Calculated properties

Crystal & Symmetry & Theory & Formation energy [eV atom⁻¹] \\
\hline
tetragonal Cu₃PdTi₈ & P4/mmm, no. 123 & DFT (r2SCAN) & -0.2 \\
Ca2Au5Ge3 & Ibam & DFT (r2SCAN) & -0.5 \\